Calculations on bare Cu(110) following sulfur adsorption, 2.8 × 10¹⁴ cm⁻² S added (0.72 nm² cell) with r²SCAN+rVV10 (remark: from a provisional projection) yield a mean ICOHP of the intact Cu–Cu back bonds before modification, for surface Cu bonded to 1 S of the added atoms of -0.90 eV and a mean ICOHP per intact Cu–Cu back bond in the modified surface, surface Cu carrying 1 added S of -0.82 eV.